ZrSi5N8 [R-3m], in the ZrGe5N8 lattice
functional: HSE06
calculated minimum direct energy gap: 2.250 eV

In2GaLaO6 [R-3]
functional: HSE06
calculated minimum direct energy gap: 4.163 eV
polycrystalline shear modulus in the Voigt-Reuss-Hill approximation: 60.78 GPa
aggregate Young's modulus Y (VRH): 158.5 GPa
elastic constant C11: 258.7 GPa
elastic constant C12: 108.6 GPa
elastic constant C13: 69.85 GPa

LuSbI6 [C2]
functional: optB88-vdW
calculated minimum direct energy gap: 2.408 eV

Bi2SrO4 [R-3m], uniaxial strain ∥ [11-20]: +3%
functional: evGW0@r2SCAN
calculated minimum direct energy gap: 3.707 eV